{"compound": "O vacancy near the interface of monoclinic HfO2 with its (001) face on amorphous SiO2", "system": "2.5 Å into the monoclinic HfO2 from interface 1, total charge 0, reaction: among the atoms of the O vacancy + H2, a step that breaks Hf-H and forms Hf-H and Hf-H", "method": "r2SCAN meta-GGA", "remark": "one path at one site in one model; the start was held apart, and is no minimum; not checked against measurements", "initial-state energy relative to the isolated neutral site and gas-phase H2 [eV]": 0.18}
{"compound": "regular Si-O bond near the interface of SiO2 on the polar faces of 4H-SiC", "system": "0.1 Å into the amorphous SiO2 from interface 1, the Si face, (0001), of 4H-SiC against SiO2, total charge 0, reaction: Si-O + H2 → Si-H + H-O", "method": "r2SCAN+rVV10", "remark": "one path at one site in one model; the reactants have a lower arrangement; not checked against measurements", "initial-state energy relative to the isolated neutral site and gas-phase H2 [eV]": 1.15}
{"compound": "a regular Zn-O bond near the interface of amorphous Al2O3 on amorphous InGa3Zn2O8", "system": "1.6 Å into the amorphous InGa3Zn2O8 from interface 1, total charge 0, reaction: Zn-O + H2 → Zn-H + H-O", "method": "HISS", "remark": "one path at one site in one model; not checked against measurements", "initial-state energy relative to the isolated neutral site and gas-phase H2 [eV]": 0.90, "transition-state energy relative to the isolated neutral site and gas-phase H2 [eV]": 1.39, "final-state energy relative to the isolated neutral site and gas-phase H2 [eV]": 1.06}
{"compound": "a regular Ga-O bond near the interface of amorphous Al2O3 on amorphous InGaZn4O7", "system": "0.3 Å into the amorphous InGaZn4O7 from interface 1, total charge 0, reaction: Ga-O + H2 → Ga-H + H-O", "method": "HISS", "remark": "one path at one site in one model; an end point may not be fully relaxed; not checked against measurements", "initial-state energy relative to the isolated neutral site and gas-phase H2 [eV]": 1.16, "transition-state energy relative to the isolated neutral site and gas-phase H2 [eV]": 2.30}
{"compound": "a regular Hf-O bond near the interface of amorphous HfO2 on amorphous In3GaZn2O8", "system": "1.7 Å into the amorphous HfO2 from interface 1, total charge 0, reaction: among the atoms of Hf-O + H2, a step that breaks Zn-O and H-H and forms In-H, Zn-O and O-H", "method": "r2SCAN meta-GGA", "remark": "one path at one site in one model; not checked against measurements", "initial-state energy relative to the isolated neutral site and gas-phase H2 [eV]": 0.23, "final-state energy relative to the isolated neutral site and gas-phase H2 [eV]": 0.12}
{"compound": "O-vacancy defect near the interface of an amorphous SiO2 film on amorphous InGaZnO4 (model #2)", "system": "1.8 Å into the amorphous SiO2 from interface 1, total charge 0, reaction: Si-Si + H2 → Si-H + H-Si", "method": "HISS", "remark": "one path at one site in one model; may include a change elsewhere in the stack; not checked against measurements", "initial-state energy relative to the isolated neutral site and gas-phase H2 [eV]": 0.11, "transition-state energy relative to the isolated neutral site and gas-phase H2 [eV]": 1.82, "final-state energy relative to the isolated neutral site and gas-phase H2 [eV]": -2.00}
{"compound": "regular hafnium-oxygen bond near the interface of amorphous HfO2 on amorphous InGaZn4O7", "system": "0.9 Å into the amorphous HfO2 from interface 1, total charge 0, reaction: Hf-O + H2 → Hf-H + H-O", "method": "r2SCAN+rVV10", "remark": "one path at one site in one model; the reactants have a lower arrangement; not checked against measurements", "initial-state energy relative to the isolated neutral site and gas-phase H2 [eV]": 0.93}
{"compound": "oxygen vacancy near the a-Al2O3/a-In3GaZn2O8 interface", "system": "2.6 Å into the amorphous In3GaZn2O8 from interface 1, total charge 0, reaction: the O vacancy + H2 → 2 H on its cations", "method": "RPBE", "remark": "one path at one site in one model; the reactants have a lower arrangement; not checked against measurements", "initial-state energy relative to the isolated neutral site and gas-phase H2 [eV]": 1.67}